First-principles data

Compound & Symmetry & System & Method & Result \\
\hline
trigonal NbMoCN & P$\bar{3}$m1, trigonal & superlattice, 2/2 stacking & TM & energy of formation -0.51 eV/atom \\
Ni5CuSb2 & R-3m & - & PBEsol & energy of formation -0.12 eV/atom \\
In2AlGaSe6 & R3m & 1 + 1 superlattice & SevenNet-l3i5+D3(BJ) (machine-learned potential) & shear modulus (Hill average) 14.54 GPa; Young's modulus (Hill average) 38.23 GPa; elastic constant C11 78.18 GPa; elastic constant C12 32.23 GPa; elastic constant C13 17.58 GPa; elastic constant C33 40.45 GPa \\
tetragonal MoWIrCo & P4/mmm, tetragonal & superlattice, 2/2 stacking & r2SCAN & density of states within about 0.4 eV of the Fermi level 0.577 states/eV per atom \\